DFT results

Task: estimate the HSE06 on r2SCAN geometries result for an O atom (bonded to 2 In, 1 Ga and 1 Zn at 1.87 to 2.34 Å) in a-InGaZnO4 cooled at a rate of 3 × 10¹² K/s (melt-quench model no. 8, without defects) (remark: such values missed their lab check; a learned potential made the glass).
Answer: ¹⁷O quadrupole coupling constant (C_Q) 2.33 MHz

Q: What does LAK on r2SCAN geometries give for an O atom (bonded to 4 Zn at 1.90 to 1.98 Å) in amorphous 1:3:6 indium-gallium-zinc oxide (melt-quench model no. 2, without defects) (remark: such values missed their lab check; a learned potential made the glass)?
A: The ¹⁷O quadrupole coupling constant (C_Q) is 1.86 MHz.

Q: What does r2SCAN give for an O atom (bonded to 3 In; 2.73 Å from the defect) at an O vacancy holding two H (charge +2; as one H on metal and a hydroxyl; the missing O was bonded to 4 In; nearest metals In at 1.9 Å, In at 2.2 Å, In at 2.3 Å, In at 2.5 Å and In at 3.7 Å) in amorphous In2O3 (remark: such values missed their lab check; a learned potential made the glass)?
A: The ¹⁷O quadrupole coupling constant (C_Q) is 4.43 MHz and the electric field gradient asymmetry parameter is 0.24.

Q: What does LAK on r2SCAN geometries give for an O atom (bonded to 2 In and 2 Zn; 3.73 Å from the defect) at an O vacancy (charge 0; the missing O was bonded to 3 In and 1 Zn; nearest metals In at 1.8 Å, In at 2.0 Å, Zn at 2.1 Å, In at 2.6 Å and Ga at 3.3 Å) in amorphous 2:1:1 indium-gallium-zinc oxide (remark: such values missed their lab check; a learned potential made the glass)?
A: The ¹⁷O quadrupole coupling constant (C_Q) is -1.50 MHz.

Q: What does HSE06 on r2SCAN geometries give for an O atom (bonded to 4 Zn at 1.93 to 2.00 Å) (the higher in coupling of 2 such) in amorphous In-Zn mixed oxide with a molar In-to-Zn ratio of 1:5 (melt-quench model no. 1, without defects) (remark: such values missed their lab check; a learned potential made the glass; the sign means little, as η is near 1)?
A: The ¹⁷O quadrupole coupling constant (C_Q) is 1.65 MHz.

Task: estimate the HSE06 on r2SCAN geometries result for an O atom (bonded to 4 In; 2.94 Å from the defect) at an O vacancy holding two H (charge 0; as two H on metals; the missing O was bonded to 2 In and 1 Zn; nearest metals In at 2.1 Å, In at 2.1 Å, Zn at 2.2 Å, In at 3.2 Å and Zn at 3.2 Å) in amorphous 5:1:3 indium-gallium-zinc oxide (remark: such values missed their lab check; a learned potential made the glass).
Answer: ¹⁷O quadrupole coupling constant (C_Q) -2.52 MHz

Q: What does LAK on r2SCAN geometries give for an O atom (bonded to 3 In and 1 Zn; 3.90 Å from the defect) at interstitial H (charge -1; as a hydroxyl; nearest metals Zn at 2.4 Å, In at 2.4 Å, In at 2.8 Å, Zn at 3.0 Å and In at 3.0 Å) in amorphous In-Zn mixed oxide with a molar In-to-Zn ratio of 1:2 (remark: such values missed their lab check; a learned potential made the glass; it may ionize in a larger cell; metals trap two of the electrons, and in HSE06 such forms are almost never as stable as charge +1)?
A: The ¹⁷O quadrupole coupling constant (C_Q) is -2.43 MHz.

Q: What does HSE06 on r2SCAN geometries give for an O atom (bonded to 4 In; 3.21 Å from the defect) at interstitial H (charge +1; as a hydroxyl; nearest metals Zn at 2.5 Å, Zn at 2.5 Å, Zn at 2.5 Å, In at 2.6 Å and In at 2.7 Å) in amorphous 2:1:2 indium-gallium-zinc oxide (remark: such values missed their lab check; a learned potential made the glass; the structure isn't a minimum in HSE06)?
A: The ¹⁷O quadrupole coupling constant (C_Q) is -2.83 MHz.

Task: estimate the LAK on r2SCAN geometries result for an O atom (bonded to 3 Ga; 3.55 Å from the defect) at interstitial H (charge -1; as H on metal; nearest metals Ga at 1.6 Å, Ga at 2.3 Å, Ga at 2.6 Å, Ga at 2.7 Å and Ga at 3.1 Å) in amorphous Ga2O3 (remark: such values missed their lab check; a learned potential made the glass; usually not the lowest form at this charge; includes a lasting rearrangement of the glass).
Answer: ¹⁷O quadrupole coupling constant (C_Q) 6.13 MHz

Task: estimate the HSE06 on r2SCAN geometries result for an O atom (bonded to 1 Ga and 2 Zn; 3.11 Å from the defect) at an O vacancy (charge +2; the missing O was bonded to 2 Ga and 1 Zn; nearest metals Zn at 2.2 Å, Ga at 2.3 Å, Ga at 2.6 Å, Zn at 3.3 Å and Zn at 3.5 Å) in amorphous 1:2:1 indium-gallium-zinc oxide (remark: such values missed their lab check; a learned potential made the glass).
Answer: ¹⁷O quadrupole coupling constant (C_Q) 4.06 MHz

Task: estimate the HSE06 on r2SCAN geometries result for an O atom (bonded to 1 Ga and 3 Zn; 3.13 Å from the defect) at interstitial H (charge -1; as a hydroxyl; nearest metals Ga at 2.4 Å, Zn at 2.5 Å, Zn at 2.5 Å, In at 2.5 Å and Zn at 2.6 Å) in amorphous 2:1:3 indium-gallium-zinc oxide (remark: such values missed their lab check; a learned potential made the glass; it may ionize in a larger cell; metals trap two of the electrons, and in HSE06 such forms are almost never as stable as charge +1; includes a lasting rearrangement of the glass).
Answer: ¹⁷O quadrupole coupling constant (C_Q) -1.96 MHz

Task: estimate the r2SCAN result for an O atom (bonded to 1 In and 3 Zn; 2.70 Å from the defect) at an O vacancy (charge 0; the missing O was bonded to 2 In and 2 Zn; nearest metals Zn at 1.6 Å, In at 2.0 Å, Zn at 2.2 Å, In at 2.6 Å and Zn at 2.7 Å) in amorphous In-Zn mixed oxide with a molar In-to-Zn ratio of 1:3 (remark: such values missed their lab check; a learned potential made the glass; it may ionize in a larger cell).
Answer: ¹⁷O quadrupole coupling constant (C_Q) 1.94 MHz and electric field gradient asymmetry parameter 0.79